Calculated properties

1. Ni interstitial in a-ZrSiO4, total charge 0, sample mean over the set of cells: r²SCAN (remark: a learned potential made the glass) Q_Bader(Ni) at the initial minimum of the migration path 0.29 e, N↑ − N↓ in the initial state of migration 0.0 μ_B, nearest-neighbor distance of Ni in the initial state of migration 1.82 angstrom, strain energy of the amorphous host at the initial state of the hop 0.82 eV
2. clean (010) face of orthorhombic NiSi (Pnma, shortest axis b), surface Ni atom (bonded to 4 Si, and to C of the adsorbate; 0.1 Å above the adsorbate-free surface's top heavy atom) beside intact adsorbed CpH, coverage 0.89 × 10¹⁴ cm⁻²: r2SCAN on r2SCAN+rVV10 geometries (remark: the thin slab distorts; the surface is metastable, as it has a lower form) net Bader charge of the nickel atom in the ground state -0.40 e, Ni Bader charge (core-hole state, incl. hole charge) -0.01 e